First-principles data

Formula; Space group; Functional; Result
C3H5N9O3; P21, monoclinic; r2SCAN+rVV10 shifted to the HSE06 gap; "real part of the refractive index at 589 nm with the electric field 27° off the a axis 1.67; refractive index (589 nm, 15° from c) 1.78; refractive index n_b at 589 nm 1.82"
BaSrSiO4; P21/m, monoclinic; r2SCAN shifted to the HSE06 gap; "refractive index n_b at 589 nm 1.73; real part of the refractive index at 589 nm with the electric field 37° off the a axis 1.74; refractive index (589 nm, 17° from c) 1.76"
RbMnAs2O7; P-1, triclinic; r2SCAN+U shifted to the HSE06 gap; "refractive index (589 nm, 20° from c) 1.74; real part of the refractive index at 589 nm with the electric field 41° off the a axis 1.82; refractive index at 589 nm for light polarized at 29° to b 1.86"
Na2Ca3Si3O10; C2/c, monoclinic; r2SCAN shifted to the HSE06 gap; "refractive index (589 nm, 35° from c) 1.61; refractive index n_b at 589 nm 1.62; real part of the refractive index at 589 nm with the electric field 38° off the a axis 1.63"
C21H15FO2S; P21, monoclinic; r2SCAN+rVV10 shifted to the HSE06 gap; "refractive index n_b at 589 nm 1.63; refractive index (589 nm, 15° from c) 1.96; real part of the refractive index at 589 nm with the electric field 34° off the a axis 2.33"
Na3NdPm2Te6; C2/m; r2SCAN+rVV10 shifted to the HSE06 gap; "RI (λ = 589 nm, ⊥ ab plane) 2.82; n_a(589 nm) 3.15; refractive index n_b at 589 nm 3.15"
Tl2NdPmSe4; P2/m, monoclinic; r2SCAN+rVV10 shifted to the HSE06 gap; "refractive index n_b at 589 nm 2.98; n_a(589 nm) 2.99; RI (λ = 589 nm, ⊥ ab plane) 3.04"
cadmium pyroniobate; Ima2, orthorhombic; r2SCAN shifted to the HSE06 gap; "n_a(589 nm) 2.35; refractive index n_b at 589 nm 2.34; refractive index for 589 nm light polarised parallel to the c-axis 2.31"